Calculated properties

## dissociative electron attachment to gas-phase In(OAc)2 producing In(OAc)⁻ and OAc
ωB97M-V//ωB97X-D3(BJ) results
remark: not checked against measurements
reaction threshold energy from thermochemistry at 0 K: 1.99 eV